Computed values

AlPO4 (aluminum phosphate) (Pnma, No. 62) was studied in r2SCAN, where its compression modulus equals 95 GPa. Measurements on AlPO4 (berlinite, P3121) find a bulk modulus of 36 GPa (single crystal, isothermal, pressure derivative assumed 4, static compression). Sc2TiSnO6 (P-31c, No. 163) was studied in r2SCAN+rVV10, where its formation energy per atom equals -3.2 eV per atom. Within PBEsol, Co3Ni2Rh6Be2Al3 (P4/mmm, No. 123) is found to have a formation energy per atom of -0.5 eV per atom. Within r2SCAN, Mn22PdB6 (Fm-3m) is found to have a theoretical Eg of 0.0 eV. ScSn2SbS6 (P21, No. 4) was studied in HSE06+D3, where its theoretical minimum direct band gap equals 1.93 eV, its theoretical Eg (with SOC) equals 1.86 eV, its theoretical density equals 4.46 g/cc and its energy relative to competing phases equals 2 meV atom⁻¹. Within r2SCAN+U, Sr2CrOsO6 (P4/mcc, No. 124) is found to have a weak ferromagnetic magnetization μ_0M of 16.7 mT. AgScIr2O6 (P-1, No. 2) was studied in r2SCAN, where its formation energy per atom equals -1.5 eV per atom. Within r2SCAN+rVV10, Sn2GeO4 (P21/c, No. 14) is found to have a theoretical density of 5.79 g/cc, an energy relative to competing phases of 56 meV atom⁻¹ and an E_coh of 4.82 eV per atom.